First-principles data

With r²SCAN, we obtain for Sr4LiSi4N8F (P4nc) a mh (∥ ab) of 2.5 m₀ and a hole effective mass along c of 0.53 m₀. Calculations on K2UO2Se2 (C2/m) with r²SCAN yield a hole effective mass at 5° from the c axis of 2.0 m₀, a hole effective mass along the b axis of 4.7 m₀ and a hole effective mass at 5 degrees from the direction perpendicular to the bc plane of 8.3 m₀. With r²SCAN, we obtain for GaAuS2 (R-3m) a mh (∥ ab) of 0.60 m₀ and a hole effective mass along c of 0.50 m₀. Calculations on Na2ZrO6H6 (P-3) with r2SCAN+rVV10 yield a mh (∥ ab) of 2.5 m₀ and a hole effective mass along c of 11 m₀. Calculations on C38H32Cl4Si2 (P-1) with r2SCAN+rVV10 yield a hole effective mass mh* at 15° from [010] of 0.81 m₀ and a hole effective mass at 21 degrees from the direction perpendicular to the bc plane of 5.8 m₀. Calculations on UCe4S10 (I4/m) with r²SCAN yield a mh (∥ ab) of 9.8 m₀ and a hole effective mass along c of 1.1 m₀. Calculations on Ba3AsP2 (P-62m) with r2SCAN+rVV10 yield a mh (∥ ab) of 1.7 m₀ and a hole effective mass along c of 1.2 m₀. With r2SCAN+rVV10, we obtain for NbCoTe2 (P3m1) a mh (∥ ab) of 2.3 m₀ and a hole effective mass along c of 1.7 m₀. Calculations on K7SrY2B15O30 (R32) with r²SCAN yield a mh (∥ ab) of 4.5 m₀ and a hole effective mass along c of 4.9 m₀. With r²SCAN, we obtain for magnesium sulfate (Pmn2_1) a hole effective mass along the a axis of 2.9 m₀, a hole effective mass along the b axis of 2.9 m₀ and a hole effective mass along c of 8.5 m₀. With r2SCAN+rVV10, we obtain for C8H13Br2NO4 (P2_1) a hole effective mass along a direction 26° from [101] of 8.7 m₀, a hole effective mass along the b axis of 12 m₀ and an effective mass of holes in the [10−1] direction of 27 m₀. With r²SCAN, we obtain for PaCrO5 (C2) a hole effective mass along the b axis of 2.6 m₀ and a hole effective mass along c of 5.7 m₀. With r²SCAN, we obtain for TiRbF5 (Imma) a hole effective mass along the b axis of 3.3 m₀ and a hole effective mass along c of 3.4 m₀. With r2SCAN+U, we obtain for CrVW2O8 (Cmmm) a hole effective mass along the a axis of 0.72 m₀, a hole effective mass along the b axis of 2.8 m₀ and a hole effective mass along c of 3.2 m₀. With r²SCAN, we obtain for RuAcLiH6 (P-6m2) a mh (∥ ab) of 2.7 m₀ and a hole effective mass along c of 1.2 m₀. Calculations on CeCsF5 (Immm) with r²SCAN yield a hole effective mass along c of 0.81 m₀, a hole effective mass along the a axis of 25 m₀ and a hole effective mass along the b axis of 38 m₀. With r²SCAN, we obtain for AcCuIO6 (C2) a hole effective mass along the b axis of 4.5 m₀, a mh at 14° to [100] of 12 m₀ and a hole effective mass at 14° from the normal to the ab plane of 50 m₀. With r²SCAN, we obtain for HoNd2Cs3O6 (C2/m) a hole effective mass at 18° from the c axis of 2.1 m₀, a hole effective mass at 18 degrees from the direction perpendicular to the bc plane of 2.9 m₀ and a hole effective mass along the b axis of 4.1 m₀. Calculations on Pu3Ba4NaO12 (C2/m) with r²SCAN yield a hole effective mass along the b axis of 3.6 m₀ and a hole effective mass perpendicular to the ab plane of 4.7 m₀. Calculations on PuTlKBr6 (P-31c) with r2SCAN+rVV10 yield a mh (∥ ab) of 1.2 m₀ and a hole effective mass along c of 1.4 m₀. With r²SCAN, we obtain for NiRaIO6 (P312) a mh (∥ ab) of 4.6 m₀ and a hole effective mass along c of 11 m₀. With r2SCAN+rVV10, we obtain for Cs2RbTl3Cl6 (C2/m) a hole effective mass along the b axis of 2.1 m₀, a hole effective mass at 2° from the c axis of 2.2 m₀ and a hole effective mass at 2 degrees from the direction perpendicular to the bc plane of 15 m₀. Calculations on WFe2Ba3O9 (P6_3mc) with r2SCAN+U yield a mh (∥ ab) of 4.3 m₀ and a hole effective mass along c of 8.3 m₀. With r²SCAN, we obtain for Ba2Ti3Ir4O18 (P21/c) a hole effective mass along c of 1.8 m₀, a hole effective mass along the b axis of 13 m₀ and a hole effective mass perpendicular to the bc plane of 34 m₀. With r2SCAN+rVV10, we obtain for PtTe2F (C2/m) a hole effective mass at 6° from the c axis of 0.32 m₀, a hole effective mass at 6 degrees from the direction perpendicular to the bc plane of 0.45 m₀ and a hole effective mass along the b axis of 1.1 m₀. With r2SCAN+rVV10, we obtain for Sr3AsP (C2/c) a hole effective mass along a direction 24° from [101] of 0.71 m₀, a hole effective mass along a direction 13° from [10−1] of 2.7 m₀ and a hole effective mass along the b axis of 4.2 m₀. Calculations on InTl2K3O6 (C2/m) with r²SCAN yield a mh at 4° to [100] of 2.0 m₀, a hole effective mass along the b axis of 2.7 m₀ and a hole effective mass at 4° from the normal to the ab plane of 7.5 m₀. Calculations on Ag2NiVS4 (P-42m) with r²SCAN yield a mh (∥ ab) of 0.63 m₀ and a hole effective mass along c of 1.7 m₀. Calculations on CrY6O12 (R-3) with r²SCAN yield a mh (∥ ab) of 3.2 m₀ and a hole effective mass along c of 5.7 m₀. With r²SCAN, we obtain for HgMgCaF6 (P4_2nm) a mh (∥ ab) of 1.8 m₀. Calculations on calcium tungstate (P2/c) with r²SCAN yield a mh at 7° to [100] of 2.1 m₀, a hole effective mass along the b axis of 6.7 m₀ and a hole effective mass at 7° from the normal to the ab plane of 9.3 m₀. Calculations on silver(II) fluoride (Immm) with r2SCAN+rVV10 yield a hole effective mass along the a axis of 3.2 m₀, a hole effective mass along c of 4.5 m₀ and a hole effective mass along the b axis of 6.2 m₀.